## Be₅Fe₂Al₄ (space group C2/m, #12), (001)-plane biaxial strain: +2.4%, cell clamped out of plane
DFT-PBE results
mean distance to the nearest neighbour: 2.350 Å
shortest distance from Al to its first shell of neighbours: 2.507 Å
longest distance from Al to its first shell of neighbours: 3.033 Å

## GeBi2Te4, sheet, +1.6% uniaxial strain in its plane, at right angles to a shortest lattice vector, other dimensions held
DFT-PBE results
mean distance to the nearest neighbour: 3.052 Å
height between the outermost atoms: 10.97 Å
shortest distance from Ge to its first shell of neighbours: 3.029 Å
longest distance from Ge to its first shell of neighbours: 3.042 Å

## NaSbO₂ (space group P4mm, #99), (110)-plane biaxial strain: +2%, cell clamped out of plane
DFT-PBEsol results
mean distance to the nearest neighbour: 2.151 Å
shortest distance from Sb to its first shell of neighbours: 2.103 Å
longest distance from Sb to its first shell of neighbours: 2.103 Å

## Cd₂ZnTe₃ (space group I4̄m2, #119), (001)-plane biaxial strain: -3%, cell clamped out of plane
DFT-PBE results
mean distance to the nearest neighbour: 2.716 Å
shortest distance from Zn to its first shell of neighbours: 2.645 Å
longest distance from Zn to its first shell of neighbours: 2.645 Å

## Ni₃In₃Sn₂ (space group Pm, #6), same cell size and shape as Ni₃Ag₃Sn₂
DFT-r2SCAN results
mean distance to the nearest neighbour: 2.517 Å
mean distance from the In site to its first shell of neighbours: 2.941 Å

## MgPbO2 (space group P4mm), on the lattice of MgSnO2
PBE+D3(BJ) results
mean distance to the nearest neighbour: 2.060 Å
mean distance from the Pb site to its 4 nearest neighbours: 2.307 Å

## Ca₃PbF₈ (space group P4/mmm, #123), strained +5.4% in shear between [110] and [001]
DFT-PBE results
mean distance to the nearest neighbour: 2.383 Å
shortest distance from F to its first shell of neighbours: 2.370 Å
longest distance from F to its first shell of neighbours: 2.847 Å

## CuO (space group P4₂/mmc, #131), uniaxial strain ∥ [100]: +2%, transverse dimensions constant
DFT-PBE results
mean distance to the nearest neighbour: 1.968 Å
shortest distance from O to its first shell of neighbours: 1.964 Å
longest distance from O to its first shell of neighbours: 1.980 Å